* HfZrAg (P4/nmm), neutral Hf vacancy, 24-atom cell, from the pure elements: MACE-MPA-0 (machine-learned potential) (remark: doubtful: it relaxed to a cell whose proportions differ from the given one's by over 8%) formation energy E_f 2.51 eV
* scandium ruthenium phosphide (ScRu6P4) (P-6m2, No. 187), neutral interstitial H, 33-atom cell, μi = μi(pure element): DFT-LDA (remark: doubtful: it includes the strain energy of another functional's geometry) formation energy E_f -0.13 eV
* Al8PAs7 (R3), neutral P interstitial, 64-atom cell, from the pure elements: DFT (r2SCAN) formation energy E_f 2.40 eV
* HfZrSe3Te (C2/m, No. 12), neutral vacancy on the Se sublattice (next to 2 Hf and 1 Zr), 36-atom cell, μi = μi(pure element): MACE-MPA-0+D3(BJ) (machine-learned potential) formation energy E_f 2.72 eV
* Sc-Hf-Co compound Sc3HfCo4 (Pmmm, No. 47), neutral antisite Sc on the Hf sublattice, 32-atom cell, μi = μi(pure element): PET-OMat-S (machine-learned potential) formation energy E_f 0.17 eV
* MgAg3Ga3 (R-3), neutral Ag vacancy, 28-atom cell, from the pure elements: DFT-LDA (remark: doubtful: it includes the strain energy of another functional's geometry) formation energy E_f 0.71 eV
* rubidium potassium lanthanum iodide (RbK2LaI6) (R3, No. 146), neutral vacancy on the I sublattice (site 2 of 2), 30-atom cell, μi = μi(pure element): DFT (PBEsol) formation energy E_f 3.48 eV
* Ni12P5 (P-1), neutral Ni-on-P antisite (10-fold site), 34-atom cell, P-rich: DFT-LDA (remark: doubtful: it includes the strain energy of another functional's geometry) formation energy E_f 3.43 eV
* AsP (P3m1), neutral P vacancy, 36-atom cell, As-rich: SevenNet-l3i5 (machine-learned potential) (remark: doubtful: it includes the strain energy of another functional's geometry) formation energy E_f 1.19 eV
* potassium chromium sulfide (KCr5S8) (C2/m, No. 12), neutral vacancy on the S sublattice (site 1 of 4), 28-atom cell, μi = μi(pure element): DFT (r2SCAN) (remark: not the ground state) formation energy E_f 3.25 eV
* Au-In-Sn compound Au6InSn3 (Cmc2_1, No. 36), neutral vacancy on the Sn sublattice (5-fold site), 40-atom cell, μi = μi(pure element): PET-OMat-S (machine-learned potential) formation energy E_f 0.94 eV
* Ba-Rh-Pd-Au compound Ba6RhPd2Au (R3, No. 146), neutral interstitial N, 30-atom cell, μi = μi(pure element): DFT (r2SCAN) formation energy E_f -0.81 eV
* zirconium telluride (ZrTe3), neutral antisite Zr on the Te sublattice (next to 4 Zr) in a sheet, tellurium-rich, 32 atoms/cell: DFT (r2SCAN) formation energy E_f 4.98 eV
* rubidium potassium copper arsenide (RbK3Cu2As2) (Pm, No. 6), neutral interstitial H, 32-atom cell, μi = μi(pure element): DFT-LDA (remark: doubtful: it includes the strain energy of another functional's geometry) formation energy E_f 0.35 eV
* W3MoS7Se (Pm, No. 6), neutral antisite W on the S sublattice (site 5 of 7), 24-atom cell, μi = μi(pure element): optB88-vdW (remark: doubtful: it includes the strain energy of another functional's geometry) formation energy E_f 6.28 eV
* La-Ta-Sn compound LaTa6Sn6 (P6/mmm, No. 191), neutral vacancy on the Sn sublattice (site 3 of 3), 26-atom cell, μi = μi(pure element): PET-OMat-S (machine-learned potential) formation energy E_f 3.05 eV
* cadmium sulfide (CdS) (R3m, No. 160), neutral vacancy on the S sublattice (site 2 of 4), cadmium-rich, 32 atoms/cell: DFT (PBEsol) formation energy E_f 1.48 eV
* Ta2NbNi3Al6 (Cm), neutral Ta vacancy (next to 7 Al, 5 Ni and 2 Ta), 36-atom cell, from the pure elements: PET-MAD-S 1.6 (machine-learned potential) formation energy E_f 1.43 eV
* Fe-Co-Pt-Ni compound Fe4Co3PtNi2 (Amm2, No. 38), neutral vacancy on the Fe sublattice (site 1 of 4), 50-atom cell, μi = μi(pure element): DFT (r2SCAN) (remark: doubtful: it includes the strain energy of another functional's geometry) formation energy E_f 1.63 eV
* gold indium antimonide (Au5In8Sb2) (Cm, No. 8), neutral vacancy on the In sublattice (site 3 of 8), 45-atom cell, μi = μi(pure element): hybrid DFT (HSE06) (remark: doubtful: it includes the strain energy of another functional's geometry) formation energy E_f 0.51 eV
* Mg-In-Sn compound Mg12InSn3 (P4/mmm, No. 123), neutral antisite Sn on the Mg sublattice (site 3 of 5), 32-atom cell, μi = μi(pure element): hybrid DFT (HSE06) (remark: doubtful: it includes the strain energy of another functional's geometry) formation energy E_f 0.32 eV
* Fe2Zn2OTe3 (P222_1, No. 17), neutral vacancy on the Fe sublattice, 32-atom cell, μi = μi(pure element): DFT (PBEsol) formation energy E_f -0.88 eV
* HfZr5NbN7 (R3m), neutral Hf-on-Zr antisite (site 1 of 5), 42-atom cell, from the pure elements: hybrid DFT (HSE06) (remark: doubtful: it includes the strain energy of another functional's geometry) formation energy E_f 0.15 eV
* Ag2ZnCl4 (I-4), neutral Cl vacancy, 35-atom cell, from the pure elements: SOGGA11 (remark: doubtful: it includes the strain energy of another functional's geometry) formation energy E_f 2.01 eV